DFT results

| formula | case | theory | remark | C-Hf separation at the saddle point (bond formed in the reaction) [Å] | Zn-F separation at the saddle point (bond formed in the reaction) [Å] | interatomic Zn-C distance in the activated complex (bond cleaved by the reaction) [Å] | interatomic F-Hf distance in the activated complex (bond cleaved by the reaction) [Å] | lower bound on the imaginary-mode wavenumber of the transition state [cm^-1] |
|---|---|---|---|---|---|---|---|---|
| fluorinated (-111)-oriented slab of monoclinic HfO₂ with 18.3 × 10¹⁴ fluorine atoms per cm² | ligand transfer F* + Zn(CH3)2 → CH3* + ZnF(CH3), which hands CH3 to a top Hf atom (originally bonded to 5 F and 3 O), 1.31 nm² cell | r2SCAN+rVV10 | the starting site has a lower form; the surface is metastable, as it has a lower form | 2.42 | 2.01 | 2.18 | 2.02 | 44 |